{"compound": "TaW3S8", "space_group": "Pmm2", "method": "GFN1-xTB (tight binding)", "electronic density of states near the Fermi level (within about 0.4 eV) [states/eV per atom]": 0.288}
{"compound": "W5Mo2N7", "space_group": "P-6m2, hexagonal", "system": "+2% uniaxial strain along [0001]", "method": "DFT (r2SCAN)", "electronic density of states near the Fermi level (within about 0.4 eV) [states/eV per atom]": 0.514, "strain energy [meV atom⁻¹]": 5.993, "uniaxial tensile stress (negative in compression) [GPa]": 9.727}
{"compound": "Mo3ReS8", "space_group": "Imm2, orthorhombic", "system": "+1% biaxial strain in the (001) plane", "method": "DFT (LDA)", "electronic density of states near the Fermi level (within about 0.4 eV) [states/eV per atom]": 0.240, "strain energy [meV atom⁻¹]": 1.567, "average in-plane normal stress (+ tensile, − compressive) [GPa]": 1.389}
{"compound": "β-Ag2Te", "space_group": "P21/c", "system": "+1.5% biaxial strain in the (001) plane", "method": "DFT (PBEsol)", "electronic density of states near the Fermi level (within about 0.4 eV) [states/eV per atom]": 0.142, "strain energy [meV atom⁻¹]": 2.502, "average in-plane normal stress (+ tensile, − compressive) [GPa]": 1.208}
{"compound": "ordered Si1.5Ge0.5C", "space_group": "Cm, monoclinic", "system": "at 3 GPa", "method": "DFT (PBEsol)", "electronic density of states near the Fermi level (within about 0.4 eV) [states/eV per atom]": 0.181}
{"compound": "BaMo6S8", "space_group": "R-3", "system": "-0.5% biaxial strain in the (0001) plane", "method": "DFT (PBEsol)", "electronic density of states near the Fermi level (within about 0.4 eV) [states/eV per atom]": 0.540, "strain energy [meV atom⁻¹]": 0.323, "average in-plane normal stress (+ tensile, − compressive) [GPa]": -0.683}
{"compound": "Co3Al", "space_group": "P-3m1, trigonal", "method": "DFT (LDA)", "electronic density of states near the Fermi level (within about 0.4 eV) [states/eV per atom]": 1.097, "highest spin moment of any atom [Bohr magnetons]": 1.595}
{"compound": "NbWMo2Se8", "space_group": "P3m1, trigonal", "system": "at 4 GPa", "method": "DFT (LDA)", "electronic density of states near the Fermi level (within about 0.4 eV) [states/eV per atom]": 0.212}